Calculated properties

r²SCAN predicts that orthorhombic InLuPbS4 (Pnma) has an electronic permittivity of 8.20, a lowest optical vibration at Γ of 20 cm⁻¹, a highest vibration at Γ, with the longitudinal shift of 341 cm⁻¹ and a mean frequency of the polar vibrations of 39 cm⁻¹. r²SCAN gives Ce2ZrO6 (P-3m1) an electronic permittivity of 6.48, a lowest optical vibration of 64 cm⁻¹, a highest vibration at Γ, with the longitudinal shift of 602 cm⁻¹, a largest principal refractive index of 2.57 and a largest principal Born charge of Zr of 6.26 e. r²SCAN predicts that AgI (Cm) has an electronic permittivity of 5.43, a lowest optical vibration at Γ of 14 cm⁻¹, a highest vibration at Γ, with the longitudinal shift of 150 cm⁻¹ and a mean frequency of the polar vibrations of 28 cm⁻¹. Experiment gives AgI (zinc blende, F-43m) an electronic permittivity of 4.72. r²SCAN predicts that rhombohedral BiGeSbSe4 (R3m) has an electronic permittivity of 22.20. r²SCAN gives rhombohedral SnIn3Lu3Te7 (R3) an electronic permittivity of 13.63. r²SCAN predicts that tetragonal ZrO5S (I-4m2) has an electronic permittivity of 3.50, a lowest optical vibration at Γ of 18 cm⁻¹, a highest vibration at Γ, with the longitudinal shift of 1262 cm⁻¹ and a mean frequency of the polar vibrations of 135 cm⁻¹. r²SCAN predicts that hexagonal SrF2 (P-62m) has an electronic permittivity of 2.32, a lowest optical vibration at Γ of 64 cm⁻¹, a highest vibration at Γ, with the longitudinal shift of 415 cm⁻¹ and a mean frequency of the polar vibrations of 149 cm⁻¹. Experiment gives SrF2 (fluorite, Fm-3m) an electronic permittivity of 2.08. r²SCAN gives hexagonal BeLiSb (P63mc) an electronic permittivity of 11.72, a lowest optical vibration at Γ of 96 cm⁻¹, a highest vibration at Γ, with the longitudinal shift of 460 cm⁻¹, a lowest polar vibration of 221 cm⁻¹ and a static birefringence of 0.19. r²SCAN gives rhombohedral LaNaS2 (R-3m) an electronic permittivity of 4.75, a lowest optical vibration of 111 cm⁻¹, a highest vibration at Γ, with the longitudinal shift of 303 cm⁻¹ and a frequency of Na in step with its own copies of 139 cm⁻¹. r²SCAN gives tetragonal ThNCl (P4/nmm) an electronic permittivity of 5.45, a lowest optical vibration at Γ of 93 cm⁻¹, a highest vibration at Γ, with the longitudinal shift of 632 cm⁻¹, a lowest polar vibration of 93 cm⁻¹ and a static birefringence of 1.80. r²SCAN gives rhombohedral TlAsTe2 (R-3m) an electronic permittivity of 30.98, a lowest optical vibration at Γ of 24 cm⁻¹ and a highest vibration at Γ, with the longitudinal shift of 172 cm⁻¹. r²SCAN predicts that triclinic ordered In0.5Ga0.5S (P-1) has an electronic permittivity of 7.52. r²SCAN gives rhombohedral WTaLiO6 (R3) an electronic permittivity of 5.10, a lowest optical vibration at Γ of 118 cm⁻¹, a highest vibration at Γ, with the longitudinal shift of 995 cm⁻¹ and a mean frequency of the polar vibrations of 151 cm⁻¹. r²SCAN gives trigonal RhCu2RbBr6 (P-31m) an electronic permittivity of 7.17. r²SCAN predicts that trigonal CaAs2O6 (P-31m) has an electronic permittivity of 3.35. r²SCAN predicts that orthorhombic AuCsS (Cmcm) has an electronic permittivity of 4.10, a lowest optical vibration at Γ of 27 cm⁻¹ and a highest vibration at Γ, with the longitudinal shift of 342 cm⁻¹. r²SCAN gives cubic GaRhTiMg (F-43m) an electronic permittivity of 21.36. r²SCAN predicts that rhombohedral Cu3HoBr6 (R3) has an electronic permittivity of 3.93, a lowest optical vibration at Γ of 38 cm⁻¹, a highest vibration at Γ, with the longitudinal shift of 242 cm⁻¹ and a mean frequency of the polar vibrations of 68 cm⁻¹. r²SCAN predicts that KGe2SbTe4 (R-3m) has an electronic permittivity of 22.99. r²SCAN predicts that NaH (F-43m) has an electronic permittivity of 2.57, a lowest optical vibration at Γ of 627 cm⁻¹, a highest vibration at Γ, with the longitudinal shift of 931 cm⁻¹ and a mean frequency of the polar vibrations of 627 cm⁻¹. r²SCAN predicts that monoclinic TaOI2 (C2/m) has an electronic permittivity of 6.47. r²SCAN gives orthorhombic Lu2RbF7 (Cmmm) an electronic permittivity of 2.28, a lowest optical vibration at Γ of 70 cm⁻¹ and a highest vibration at Γ, with the longitudinal shift of 504 cm⁻¹. r²SCAN gives tetragonal ZnPtC4N4 (I-4m2) an electronic permittivity of 2.94, a lowest optical vibration at Γ of 68 cm⁻¹ and a highest vibration at Γ, with the longitudinal shift of 2281 cm⁻¹. r²SCAN predicts that GdFeO3-type RhBiO3 has an electronic permittivity of 12.00, a lowest optical vibration at Γ of 26 cm⁻¹, a highest vibration at Γ, with the longitudinal shift of 583 cm⁻¹ and a mean frequency of the polar vibrations of 27 cm⁻¹.